DFT results

Within PET-OMat-S (machine-learned potential), MgCdZn3S5 in R3m, No. 160 is found to have an elastic constant C44 of 22.00 GPa, a Poisson's ratio (Hill average) of 0.316, a longitudinal speed of sound in a polycrystal of 5.050 km/s, a transverse speed of sound in a polycrystal of 2.619 km/s and an elastic Debye temperature of 311.9 K.
NbVO5 in P2/m was studied in MACE-MPA-0 (machine-learned potential) (remark: doubtful: it relaxed to a cell whose proportions differ from the given one's by over 8%), where its volume equals 17.3 Å³/atom.
Within hybrid DFT (HSE06), Mg2SiSe6S in R3, No. 146 is found to have a computed smallest direct gap of 1.720 eV.
PbSiGe2 in Cm was studied in DFT-PBE, where its volume equals 27.0 Å³/atom.
Within DFT-PBE, Si3Ge2Sn(11-20) in P3m1, No. 156 (4.1 Å film, hydrogen-capped) is found to have an ionization potential of 5.04 eV.
beta-cristobalite silica in I-42d, No. 122 was studied in DFT (r2SCAN), where its lattice constant a equals 4.960 Å and its lattice constant c equals 7.321 Å. Experimentally, SiO2 (I-42d) has a = 5.07, c = 7.17 Å (β-cristobalite).
Within EAM (force field), the (0001) surface of Fe3Co2 in R-3m (8.2 Å film) is found to have a surface energy of 2.18 J/m2.
A W(Ta) center in Ta3VZr4C4N4 in P3m1, No. 156 (1 in 6) was studied in DFT-PBE, where its density of states within about 0.4 eV of the Fermi level equals 0.603 states/eV per atom.
Within DFT-PBE, a two-dimensional structure of Sb2Te3 (antimony telluride) is found to have a lattice constant a of 4.312 Å and a height between the outermost atoms of 7.418 Å.
A neutral Mg(Ga) center (next to 2 Ga, 6 In, 2 Lu and 2 Mg) in MgLuIn3Ga3 in P-4m2, No. 115 (32-atom cell, from the pure elements) was studied in DFT-PBEsol (remark: doubtful), where its formation energy equals -0.15 eV.
SnPtTe4 in C2/m was studied in DFT-PBE (remark: doubtful: it includes the strain energy of another functional's geometry), where its formation energy equals -0.19 eV/atom.
Within HSE06@PBE, rutile magnesium fluoride(100) (9.3 Å film) is found to have an ionization potential of 11.36 eV.
Within AM05, SnGeO4(100) in I-4m2, No. 119 (3.9 Å film) (remark: doubtful: it includes the strain energy of another functional's geometry) is found to have a surface energy of 0.69 J/m2.
Within Stillinger-Weber (force field), Zn2CdSSe2 in P1 is found to have a shear modulus (Hill average) of 33.37 GPa, a Young's modulus (Hill average) of 86.26 GPa, a highest zone-centre vibration of the computed cell of 436.3 cm⁻¹, an energy of mixing from Cd3SSe2 and Zn3SSe2 in the R3 structure of 12.42 meV/atom, a Poisson's ratio (Hill average) of 0.292 and a longitudinal speed of sound in a polycrystal of 4.707 km/s.
InAuCuSb(11-20) in P3m1, No. 156 (6.5 Å film) was studied in DFT-PBEsol, where its computed band gap equals 0.00 eV.
A neutral Al(i) center in In4AlPAs4 in Cm, No. 8 (30-atom cell, from the pure elements) was studied in DFT (r2SCAN) (remark: doubtful: it includes the strain energy of another functional's geometry), where its formation energy equals 2.95 eV.